Crystal; Symmetry; System; Functional; Remark; Result
HfO2 (amorphous, 6.7 surface F per nm²); -; Si atom (bonded to N and 3 C) of intact adsorbed SiMe3(NMe2), coverage 0.84 per nm²; r²SCAN ΔSCF on r²SCAN+rVV10 geometries; "its lab check passed, but had no case like this; one small patch, and a learned potential made the glass; the surface is metastable, as it has a lower form"; Si 2p3/2 XPS peak position on a binding-energy scale zeroed at the adsorbate-free surface's vacuum level and calibrated with one measured line 106.57 eV
Ga/Ta co-doped tetragonal Hf0.5Zr0.5O2 (P42/nmc) with 6.25% Ga and 6.25% Ta on the cation sites; -; stress-free, one quasi-random Hf14Zr14Ga2Ta2O64 cell; DFT-PBEsol; "not checked against measurements; the tetragonal cell is distorted, and is tetragonal only on average"; calculated band-gap energy (counting any defect levels) 3.80 eV
the aqueous cleavage of the As-O bond of As(OH)2-OAs(OH)2 (a cluster model of the native oxide of a III-V compound of As) by H2O2 (keeping its O-O bond); -; 3 further explicit waters, etchant at 1 mol/L, an alternative to the lowest path found, associative path; r²SCAN-D4/SMD//B3LYP-D4; this method missed its lab check; Gibbs free energy barrier at 25 °C (largest rise from the reactants or any preceding minimum) 81.4 kJ mol⁻¹
bare Ru(0001); -; "reaction CH3S* → CH3* + S* at a full inhibitor layer of methanethiol (bound by MeSH → CH3S* + ½ H2; 6.3 per nm²), 1.57 nm² cell"; transition-state theory on r²SCAN+rVV10; "this method missed its lab check on layers' densities and losses; the product can fall back, so it assumes a further step that takes 1 s; the products may lie far above their lowest places"; "log10(r_net / s⁻¹) per site at 150 °C, competing reactions neglected 1.1; log10(r_net / s⁻¹) per site at 250 °C, competing reactions neglected 0.9; log10(r_net / s⁻¹) per site at 350 °C, competing reactions neglected 0.7; log10(r_net / s⁻¹) per site at 450 °C, competing reactions neglected 0.6"
TaN; Fm-3m; randomly placed O atoms on N sites, 2.9 per 100 lattice sites, or 6% of the N sites, atoms at rest, averaged over directions; LDA + Kubo-Greenwood on PBEsol geometries; "not checked against measurements; unreliable and perhaps mostly an artifact, as the method gives even the perfect crystal a sizable resistivity; the perfect host distorts too; part may come from the host's own distortion"; "ρ0 35.9 μΩ·cm; concentration-normalised residual resistivity of the defects 12 μΩ cm per % of sites"
nickel monoaluminide (NiAl); No. 221; Al termination of the (100) surface, unreconstructed; r²SCAN+rVV10 on rescaled PBEsol geometries; not checked against measurements; work function 4.06 eV
amorphous SiO2 bearing 4.1 silicon-bound CH3 groups per square nanometer; -; "B atom (in BCl2; bonded to 2 Cl, and to C of the surface) of reacted BCl3 (split into CH3BCl2 (with CH3 from the slab, with no bond to the surface) and Cl (on Si)), coverage 0.69 per nm²"; r²SCAN ΔSCF on r²SCAN+rVV10 geometries; "not checked against measurements; one small patch, and a learned potential made the glass; other products may be lower"; "B 1s BE shift from B with 3 bonded Cl neighbors in BCl3 vapor -2.30 eV; ΔBE_initial(B 1s) vs. B bonded to 3 Cl in BCl3(g) -1.92 eV; electronic relaxation part of the boron 1s XPS shift, referenced to B attached to 3 Cl in BCl3 vapour -0.38 eV"
diamond cubic Si; Fd-3m; Ge on Si's site next to interstitial O, charge 0, C1 but nearly Cs symmetry, local vibrational mode: the highest of 2, an asymmetric Si-O-Si stretch; HSE06 at r²SCAN's lattice; -; vibrational wavenumber in the harmonic approximation using a cell with 64 sites and a single k point 1146 cm^-1
the gas-phase dissociative electron attachment e⁻ + Co(CO)(NO)(OH2) → Co(CO)(OH2) + NO⁻; -; -; r²SCAN-D4//ωB97X-D3(BJ); not checked against measurements; thermochemical threshold at 0 K 1.97 eV
an adatom of Au on free-standing monolayer PdS2 (pentagonal); -; -; DFT-HSE06; such values missed their lab check; "transition level ε(+1/0) measured from the VBM 0.66 eV; transition level ε(+1/0) measured down from the CBM 1.53 eV; (+1/0) charge transition level relative to the vacuum level -5.55 eV; transition level ε(0/−1) measured from the VBM 1.49 eV; transition level ε(0/−1) measured down from the CBM 0.70 eV; (0/-1) charge transition level relative to the vacuum level -4.72 eV"
interstitial O in amorphous In-Zn oxide (In:Zn = 1:2); -; at a site where it rests at charge 0 as a peroxide ion, with O bonded to Zn at 1.97 Å, Zn at 2.08 Å, and O bonded to In at 2.13 Å, In at 2.23 Å, Zn at 2.42 Å; DFT-HSE06; "a learned potential made the glass; not checked against measurements, and a related check on crystals missed; a single hole may be bound too weakly; one site in one model"; effective Hubbard correlation energy U of the defect -0.39 eV
single Sr atom on freestanding pristine monolayer InSe; -; where it lands; r²SCAN+rVV10; this method missed its lab check; distance from the sheet's mid-plane 4.45 Å
gaseous Fe(CO)4(NCMe); -; name: (acetonitrile)tetracarbonyliron; ωB97M-V//ωB97X-D3(BJ); "not checked against measurements; far from the other functionals; the double hybrid and the other functionals disagree"; AIE 6.16 eV
intermediate of the gas-phase ligand exchange RuCp2 + AlCl3 → RuCpCl + AlCpCl2; -; singlet, with both the old and the new bonds; PW6B95-D3(BJ)//ωB97X-D3(BJ); not checked against measurements; 298 K enthalpy referenced to the isolated reactants 67.5 kJ mol⁻¹
amorphous Ga2O3; -; "O atom (bonded to 3 Ga; 3.61 Å from the defect) at an O vacancy holding one H (charge -1; as H on metal; the missing O was bonded to 3 Ga; nearest metals Ga at 1.1 Å, Ga at 1.6 Å, Ga at 2.5 Å, Ga at 3.1 Å and Ga at 3.4 Å)"; DFT-r2SCAN; "such values missed their lab check; a learned potential made the glass; metals trap two of the electrons, and in HSE06 such forms are almost never as stable as charge +1"; "¹⁷O quadrupole coupling C_Q (eQV_zz/h) 4.99 MHz; EFG asymmetry parameter η 0.59"
gas-phase reaction Ni(CO)3 → Ni(CO)2 + CO; -; -; PBE0-D3(BJ); -; "reactant Ni-C distance to the leaving group 1.783 Å; sum of Wiberg-Mayer bond orders to the leaving ligand 0.69; relaxed force constant of the breaking bond 247 N/m; net Bader charge on the leaving group in the reactant -0.15 e; electronic dissociation energy with fragments kept at their geometries in the reactant 179 kJ mol⁻¹"
combined attack of HF(aq) and H3O⁺(aq) that cleaves the Si–N bond in silicon nitride modeled as the cluster SiF3-NHSiH3; -; 3 further explicit waters, etchant at 1 mol/L, its parts already together, associative path; LC-ωPBE-D3(BJ)/SMD//B3LYP-D4; "this method missed its lab check; rough, as its top isn't a saddle; ωB97M-V's Si-N barriers are far below those from measured etch rates"; "Gibbs free energy barrier at 25 °C (largest rise from the reactants or any preceding minimum, including off-path minima) 64.4 kJ mol⁻¹; log10(k_Eyring/s⁻¹) per bond at 25 °C with 1 mol/L pre-associated etchant 1.5"
Pb at the Σ9 (221)[1-10] symmetric tilt grain boundary in fcc Cu; -; one solute atom per 0.77 nm²; DFT-r2SCAN; this method missed its lab check; energy change on moving the solute from a substitutional site in bulk Cu to the most stable segregation site -0.54 eV
osmium (Os); No. 194; suspended (11-20)-oriented film, 1.78 nm in thickness,, 13 atomic layers, 300 K, current along [1-100]; PBEsol on rescaled r²SCAN geometries; "not checked against measurements; the relaxation wasn't fully converged; functionals differ widely on its moments"; "conductance per unit width in the ballistic limit (Fermi energy shifted by -0.2 eV) 13.4 G₀/nm; conductance per unit width in the ballistic limit (Fermi energy shifted by -0.1 eV) 14.9 G₀/nm; conductance per unit width in the ballistic limit (Fermi energy shifted by +0.1 eV) 16.0 G₀/nm; conductance per unit width in the ballistic limit (Fermi energy shifted by +0.2 eV) 16.3 G₀/nm"
cobalt disilicide (CoSi2); No. 225; Co-site Cr; PBEsol + defect scattering theory; "not checked against measurements; it's magnetic in only some functionals"; dilute-limit defect resistivity per at.% 11.4 μΩ cm per at.%
non-crystalline Ga-Zn oxide of metal composition Ga:Zn = 1:5; -; "Zn atom (neighbours O at 1.93, 2.01, 2.14 and 2.18 Å; nearest metal Zn at 2.96 Å; 2.03 Å from the defect) at an O vacancy (charge +1; the missing O was bonded to 4 Zn; nearest metals Zn at 2.0 Å, Zn at 2.0 Å, Zn at 2.1 Å, Zn at 2.2 Å and Zn at 2.8 Å)"; LAK on r²SCAN geometries; "a learned potential made the glass; it may ionize in a larger cell; this form is never the stable one in HSE06"; "s-orbital spin population in the atom's PAW sphere 0.003 electrons; p-projected spin density integrated over the atomic PAW sphere 0.003 electrons; net spin of d character in the atom's projector augmented-wave sphere 0.008 electrons"
gas-phase reaction Mg(OH)2⁻ → Mg(OH) + OH⁻; -; -; ωB97M-V//ωB97X-D3(BJ); not checked against measurements; E_diss at 0 K 3.20 eV
excess Ru atom in non-crystalline Ta4N5; -; relaxed from the largest voids, mean over sites; DFT-r2SCAN; a learned potential made the glass; "Ru Bader charge at the local minimum -0.06 e; Bader volume of Ru at rest 16.5 Å³; magnetic moment on Ru at its relaxed site 0.0 μ_B; nearest-neighbor distance of Ru in the relaxed structure 2.06 Å"
Si-Si bond cleavage in Si(OH)3-SiH3 (a cluster model of silicon) by F⁻ in aqueous solution; -; 3 further explicit waters, etchant at 1 mol/L, associative path; ωB97M-V/C-PCM//B3LYP-D4; this method missed its lab check; "Gibbs free energy barrier at 25 °C (largest rise from the reactants or any preceding minimum) 39.3 kJ mol⁻¹; log10 of the reaction rate per bond in 1/s from the Eyring equation at 25 °C with 1 M etchant 5.9"
PSG with a cation fraction P/(P + Si) of 1/9 (model Si32P4O74); -; reaction Si-O + HBr → Si-Br + H-O of one molecule with one Si-O bond, at one 1.63 Å bond picked for a low product, with the attacked Si bonded to 4 O, and the leaving O to 2 Si at an angle of 137° to the bond; transition-state theory on r²SCAN+rVV10; "not checked against measurements; the glass is a bond-switching model; rough, as the saddle's unstable mode wasn't resolved; no tunnelling or back reaction"; log10 prefactor (s⁻¹, incl. ZPE term, 900 °C) 10.4
a-In–Ga–Zn–O with cation ratio In:Ga:Zn = 2:1:3; -; Ga atom (bonded to 5 O at 1.82 to 2.10 Å), defect-free, quenched sample 1; r²SCAN with semicore states; "such values missed their lab check; a learned potential made the glass"; C_Q(⁷¹Ga) 19.6 MHz
gas-phase ion-pair formation e⁻ + MgCl(NEt2) → MgCl⁻ + NEt2⁺ (rearranged) + e⁻; -; -; r²SCAN-D4//ωB97X-D3(BJ); not checked against measurements; thermochemical threshold at 0 K 6.63 eV
indium gallium zinc oxide (ZnInGaO4); No. 160; In-site Ir; r²SCAN with HSE06 band edges; "spin-orbit coupling matters here, and is left out; less sure for a partly filled d or f shell; the host's gap may be too narrow"; "transition level ε(+2/+1) measured from the VBM 1.01 eV; transition level ε(+2/+1) measured down from the CBM 2.01 eV; transition level ε(+1/0) measured from the VBM 1.95 eV; transition level ε(+1/0) measured down from the CBM 1.08 eV"
gaseous ZrH3Cl; -; name: chlorotrihydridozirconium; binary-encounter-Bethe (BEB) theory on Hartree-Fock orbitals with an ωB97M-V threshold; "not checked against measurements; Hartree-Fock's electronic state may differ from DFT's"; "electron-impact total ionization cross section (TICS) at 100 eV 8.53 Å²; electron-impact total ionization cross section (TICS) at 200 eV 6.54 Å²; electron-impact total ionization cross section (TICS) at 500 eV 3.74 Å²; electron-impact total ionization cross section (TICS) at 1000 eV 2.25 Å²"
isolated neutral Co–Zr atom pair; -; lowest electronic state found, relative to the separate atoms; scalar-relativistic PBE0; not checked against measurements; "energy relative to the separated atoms at R = 0.6 Å 968.5 eV; energy relative to the separated atoms at R = 0.7 Å 529.0 eV; energy relative to the separated atoms at R = 0.8 Å 291.1 eV; energy relative to the separated atoms at R = 0.9 Å 165.6 eV; energy relative to the separated atoms at R = 1 Å 96.36 eV; energy relative to the separated atoms at R = 1.1 Å 56.15 eV"
monoclinic (P21/c) Hf0.5Zr0.5O2 with V on 12.5% of the cation sites and compensating vacancies on 3.12% of the cation sites; -; stress-free, one quasi-random Zr14Hf13V4O64 cell; r²SCAN+rVV10; -; "density 7.279 g/cm3; effective frequency of the polar phonons 338 cm^-1"
a-In–Ga–Zn–O with cation ratio In:Ga:Zn = 5:1:3; -; O atom (neighbours Ga at 1.85 Å (which has 4 O), Zn at 1.97 Å (4 O), In at 2.24 Å (6 O), Zn at 2.47 Å (4 O)), defect-free, quenched sample 2, 1 eV broadening, energy scale calibrated to ZnO's measured peak; LAK with a full core hole on r²SCAN geometries; "not checked against measurements; a learned potential made the glass"; "O K-edge XAS peak cross-section (1st of 2 peaks) 0.93 Mb; O K-edge XAS intensity at the top of peak 2 of 2 (as a cross section) 0.98 Mb"